Crystal; System; Functional; Remark; Oxygen-17 quadrupolar coupling C_Q [MHz]
a-InGaZnO4 (cooling rate 3 K/ps); O atom (bonded to 3 Ga at 1.87 to 1.93 Å), defect-free, quenched sample 8; LAK on r²SCAN geometries; "such values missed their lab check; a learned potential made the glass"; 4.48